HgCdSeTe [Pmm2] (Pmm2 order with 67% unlike pairs) was studied in hybrid DFT (HSE06) (remark: doubtful: it includes the strain energy of another functional's geometry), where its energy per atom referenced to the P-4m2 atomic arrangement equals 2.812 meV atom⁻¹.